C3 N1 Ti4 (P4/mmm, No. 123) by PET-MAD-S 1.6 (machine-learned potential) => incompressibility 253 GPa
CaO2 (C2/c), +3% uniaxial strain along [010], other dimensions held by DFT (PBEsol) => lowest ω$_{opt}$(Γ) (< 0 if imaginary) 160.5 cm^-1, average ε$_∞$ 3.452, mean long-wavelength refractive index 1.858; vs measured: unstrained CaO2 (tetragonal, I4/mmm): refractive index 1.895 (at 589 nm)
Ag1 Al6 Cu1 (P4/mmm, No. 123) by DFT (r2SCAN) => bulk resistivity at room temperature 6.1 μΩ cm
B2 Mn2 Rh1 (Cmmm, No. 65) by hybrid DFT (HSE06) => enthalpy of formation -0.33 eV per atom